With r2SCAN+rVV10, we obtain for tetragonal ScTaCo in P4/nbm a DOS within ~0.4 eV of E_F of 1.045 states/eV per atom. With HSE06, we obtain for tetragonal La₄AsS₇ in P4̄m2 a DOS within ~0.4 eV of E_F of 0.151 states/eV per atom. With OFR2, we obtain for trigonal Ge₃Si₂C in P3m1 (+2% biaxial strain in the (10-10) plane) a DOS within ~0.4 eV of E_F of 0.136 states/eV per atom. With PBEsol+SOC, we obtain for HfSn3Se8 in P-3m1 (on the lattice of VSn3Se8) a DOS within ~0.4 eV of E_F of 0.221 states/eV per atom. Calculations on trigonal TiV₃S₂Se₄Te₂ in P3m1 with r2SCAN+rVV10 yield a DOS within ~0.4 eV of E_F of 0.409 states/eV per atom, a spin polarization around the Fermi energy of 17.80 % and a maximum spin magnetic moment on a single atom of 1.205 μ_B. With rMS-RPBEl, we obtain for orthorhombic Ta₃AgAu₂Zn₆ in Cmmm a DOS within ~0.4 eV of E_F of 0.369 states/eV per atom. Calculations on tetragonal Ti₂FeNi₉ in P4/mmm with HSE06 yield a DOS within ~0.4 eV of E_F of 0.236 states/eV per atom, a spin polarization around the Fermi energy of -9.37 % and a maximum spin magnetic moment on a single atom of 3.580 μ_B. Calculations on monoclinic Pt₂GaS₃ in Cm (on the lattice of Ni2GaS3) with r²SCAN yield a DOS within ~0.4 eV of E_F of 0.317 states/eV per atom. Calculations on CrRu2MgZn in Pmmn (+2.25% biaxial strain in the (100) plane) with r2SCAN+SOC yield a DOS within ~0.4 eV of E_F of 0.698 states/eV per atom. With LDA, we obtain for monoclinic RuInO₄ in P2₁/c a DOS within ~0.4 eV of E_F of 0.699 states/eV per atom, a spin polarization around the Fermi energy of -1.85 % and a maximum spin magnetic moment on a single atom of 0.381 μ_B. Calculations on MgLa2Co2 in Cmmm (spins ferromagnetic) with PBEsol yield a DOS within ~0.4 eV of E_F of 1.133 states/eV per atom, a spin polarization around the Fermi energy of -23.50 % and a maximum spin magnetic moment on a single atom of 0.845 μ_B. Calculations on hexagonal Cr₃GaC₂ in P6₃/mmc (+1% uniaxial strain along [11-20]) with r2SCAN-L yield a DOS within ~0.4 eV of E_F of 0.803 states/eV per atom, a spin polarization around the Fermi energy of 39.96 % and a maximum spin magnetic moment on a single atom of 1.410 μ_B. Calculations on hexagonal Co₂Ga₂S₅ in P6₃/mmc (on the lattice of Fe2Ga2S5) with rev-vdW-DF2 yield a DOS within ~0.4 eV of E_F of 0.422 states/eV per atom, a spin polarization around the Fermi energy of 9.55 % and a maximum spin magnetic moment on a single atom of 0.649 μ_B. Calculations on monoclinic MoAsO₅ in C2/c (at 4 GPa) with optB88-vdW yield a DOS within ~0.4 eV of E_F of 0.361 states/eV per atom, a spin polarization around the Fermi energy of 45.78 % and a maximum spin magnetic moment on a single atom of 0.719 μ_B. With r²SCAN, we obtain for rhombohedral TiW₂Mo₄Al in R3m (-2% uniaxial strain along [0001]) a DOS within ~0.4 eV of E_F of 0.777 states/eV per atom, a strain-induced change in total energy of 5.743 meV per atom and an axial stress under uniaxial loading (tensile positive) of -5.846 GPa. Calculations on Sr4Ni3AuIn4 in Pm with LDA yield a DOS within ~0.4 eV of E_F of 0.637 states/eV per atom.